Calculated properties

[r2SCAN+D3(BJ)] downeyite (selenium dioxide), at 1.5 GPa: lowest photon energy hν with α ≥ 10 μm⁻¹ = 4.360 eV, optical reflectivity at a wavelength of 589 nm = 13.81 %, refractive index at a wavelength of 589 nm = 2.183, optical constant k at λ = 589 nm = 0.000, refractive index at a wavelength of 193 nm = 2.003, optical constant k at λ = 193 nm = 1.364; vs experimental value: SeO2 (P42/mbc) at ambient pressure: refractive index = 1.76 (at 589 nm)
[GW (G0W0 from r2SCAN)] ZnMg3CsPAs2 (Pmm2): lowest photon energy hν with α ≥ 10 μm⁻¹ = 3.152 eV, optical reflectivity at a wavelength of 589 nm = 24.19 %, refractive index at a wavelength of 589 nm = 2.936, optical constant k at λ = 589 nm = 0.015, refractive index at a wavelength of 193 nm = 1.494, optical constant k at λ = 193 nm = 2.325
[TASK] InBiS3 (Cmc21): lowest photon energy hν with α ≥ 10 μm⁻¹ = 3.267 eV, optical reflectivity at a wavelength of 589 nm = 22.69 %, refractive index at a wavelength of 589 nm = 2.820, optical constant k at λ = 589 nm = 0.000, refractive index at a wavelength of 193 nm = 1.517, optical constant k at λ = 193 nm = 1.869
[DFT-HSE06] Ga4AlP5 (I-4m2), at 3 GPa: lowest photon energy hν with α ≥ 10 μm⁻¹ = 3.682 eV, optical reflectivity at a wavelength of 589 nm = 26.32 %, refractive index at a wavelength of 589 nm = 3.107, optical constant k at λ = 589 nm = 0.000, optical constant k at λ = 193 nm = 3.038